Crystal & Space group & Case & Functional & Result \\
\hline
monoclinic Ga$_{4}$Al$_{4}$Cr$_{3}$ & No. 8 & - & PET-OMat-S (machine-learned potential) & minimum optical phonon frequency ω$_{min}$ at the Γ point (imaginary modes negative) 96.80 1/cm \\
tetragonal Al$_{4}$Cu$_{3}$La$_{2}$Mg & No. 115 & -2.4% biaxial strain in the (100) plane & DFT-PBEsol & density of states N(E) averaged over approximately E$_{F}$ ± 0.2 eV 0.651 states/eV per atom; elastic strain energy 8.224 meV/atom; mean in-plane stress σ$_{∥}$ (positive = tensile) -3.333 GPa \\
monoclinic Sn$_{4}$Se$_{3}$SC$_{4}$N$_{4}$F$_{4}$ & No. 6 & +1.5% biaxial strain in the (001) plane & EV93 & calculated lowest direct bandgap 2.918 eV \\
cubic GaAu$_{2}$Mg & No. 225 & - & WC & calculated E$_{g}$ 0.0 eV \\